Simulation summary

## cubic AgPtZrMg in F-43m, Ti incorporated on the Zr sublattice, sublattice concentration 1/8
r²SCAN results
density of states within about 0.4 eV of the Fermi energy: 0.608 states/eV per atom

## tetragonal RhLaGe in I4_1md
PET-OMAD-S (machine-learned potential) results
remark: doubtful: it relaxed to a cell whose proportions differ from the given one's by over 8%
enthalpy of formation: -0.89 eV per atom

## cubic AlRuBa2O6 in Fm-3m
MACE-MPA-0 (machine-learned potential) results
remark: not the ground state
V/N: 12.7 Å³/atom

## monoclinic Ta2PtSe6 in C2/m, 2D slab, 2L
HISS results
remark: doubtful
work function Φ: 5.26 eV

## orthorhombic Ti2ZrN in Cmmm, neutral Zr self-interstitial, 36-site supercell
HSE results
density of states within about 0.4 eV of the Fermi energy: 0.363 states/eV per atom

## orthorhombic Ba2SiO4 in Pnma, Fe substituting for Si, 1 in 4
GGA-PBEsol results
net magnetic moment of the simulation cell (spin only): 4 Bohr magnetons
largest single-site spin moment (m_max): 2.687 Bohr magnetons

## cubic V3HfN4 in Pm-3m
SevenNet-l3i5 (machine-learned potential) results
enthalpy of formation: -1.15 eV per atom

## monoclinic GaZn2Ag8 in C2/m, (110)-oriented surface, 7.8-Å-thick slab
r2SCAN+SOC results
work function Φ: 4.17 eV